Calculated properties

crystal, symmetry, system, functional, remark, result
nickel aluminate spinel, -, "Co(Ni), with 25% cobalt", DFT-r2SCAN, -, spin polarization near E_F -100 %; total spin moment m_s of the cell 9 μ_B; highest spin moment of any atom 2.543 μ_B
AgFeZr₂F₁₁ (silver iron zirconium fluoride), "C2/m, monoclinic", "Hf(Zr), site fraction 1/4", DFT-r2SCAN, -, a 9.290 Å; lattice parameter b 6.897 Å; cell parameter along the c axis 7.787 Å; average bond length at the dopant site (7 nearest neighbors) 2.058 Å; relative change in mean atomic volume -0.313 %
MgPt₂Al intermetallic, "I4/mmm, tetragonal", "(100) facet, film 8.2 angstroms in thickness", r2SCAN+rVV10, doubtful: it includes the strain energy of another functional's geometry, surface energy 1.78 J m-2
Mn2Fe2PdNi3, P4/mmm, -, PET-OMat-S (machine-learned potential), -, ΔH_f -0.04 eV/atom